## Na2Ga2Se3Te (P3m1)
r2SCAN+D3(BJ) results
density of states N(E) averaged over approximately E<sub>F</sub> ± 0.4 eV: 0.584 states/eV per atom